formula & space group & case & theory & calculated bandgap [eV] \\
\hline
La2TiNbGe2 & P-4m2 & +1% biaxial strain in the (001) plane & HISS & 0.00 \\
ZnIn4P4Se & R3m & - & optB86b-vdW & 0.47 \\
LiTiNO & P-6m2 & on the lattice of LiHfNO & DFT (PBEsol) & 0.50 \\
Li2ZnSi & F-43m & - & PBE0 & 1.15 \\
TaV$_{3}$Zn$_{2}$C$_{2}$ & No. 156 & - & HSE06 hybrid DFT & 0.00 \\
Mg5SeS2Te2 & Imm2 & - & DFT (PBEsol) & 1.64 \\
TaAu$_{2}$Al & No. 194 & - & HSE06 hybrid DFT & 0.00 \\
WMoRu6 & P-6m2 & - & HSE06 hybrid DFT & 0.00 \\